DFT results

formula  space group  case  functional  remark  result
ZnAs2  Pa-3  -  r2SCAN+D4  doubtful: it includes the strain energy of another functional's geometry  relative energy vs. the P-3m1 polymorph -2.47 meV/atom
monoclinic Sc6Zn6SnPb2  C2/m  P = 3 GPa  DFT-PBEsol  -  D(E) averaged from about 0.4 eV below to about 0.4 eV above E_F 0.725 states/eV per atom
monoclinic Y4Cu4Se3STe4  Pm  -  r2SCAN+SOC  -  directional harmonic mean hole mass ⟨1/m_h*⟩⁻¹ 0.329 m_e
Ta4ReTe10  Cm  -1% biaxial strain in the (001) plane  DFT (LDA)  -  D(E) averaged from about 0.4 eV below to about 0.4 eV above E_F 0.525 states/eV per atom
tetragonal Ta5WMn4  P4/mmm  P = 12 GPa  HISS  -  calculated bandgap energy 0.0 eV
CaNiSi2  Cmcm  -  HISS  without LO-TO splitting  highest phonon wavenumber at q = 0 (without LO–TO splitting) 438 cm^-1
tetragonal Ga2Al4P3Sb3  P-4m2  (001) in-plane biaxial strain of -3.6%  hybrid DFT (HSE06)  -  volume 23 Å³/atom
tetragonal OsSn2  I4/mcm  under uniaxial strain of +1.5% in the [100] direction  OFR2  -  D(E) averaged from about 0.2 eV below to about 0.2 eV above E_F 0.802 states/eV per atom
CsRbBr2Cl4  R-3m  -  DFT-PBEsol  -  K_0 13 GPa
orthorhombic HfZrMoTiO8  P222  under uniaxial strain of +1.6% in the [010] direction, other dimensions fixed  PBEsol+DMFT  -  largest local d moment surviving at long times in the paramagnet 1.776 μB; maximum instantaneous local moment of a d shell 2.134 μB
C12H12N2Se2  P-1  at 3 GPa  HSE06+D3  -  calculated bandgap energy 2.9 eV
orthorhombic AgAuS  Ima2  P1 ordering, 50% unlike pairs  PET-OMat-S+D3(BJ) (machine-learned potential)  -  ΔE_f 0.0 eV atom⁻¹